Calculated properties

[DFT-PBE] TaMo7 (space group C2/m, #12): density of states within about 0.2 eV of the Fermi level = 0.555 states/eV per atom
[PET-OMat-S (machine-learned potential)] Ba2SrTi3O9 (space group Cmm2, #35), -3.6% biaxial strain parallel to (010) (remark: doubtful: the cell's symmetry or starting geometry may have kept it from a lower structure): energy relative to the unstrained cell = 29.39 meV/atom, mean in-plane stress, positive in tension = -8.778 GPa